Simulation summary

adsorbate-free Ir (111) facet, surface Ir atom (bonded to 9 Ir, and to I of the adsorbate; level with the adsorbate-free surface's top heavy atom; one of 6 alike) beside reacted HfI4 (split into HfI3 (on Ir) and I (on Ir)), adsorbed at an areal density of 0.98/nm²
functional: r2SCAN+rVV10
remark: other products may be lower
shortest bond length Ir-Ir: 2.67 Å
longest bond length Ir-Ir: 2.76 Å
bond length Ir-I (to the adsorbate): 2.69 Å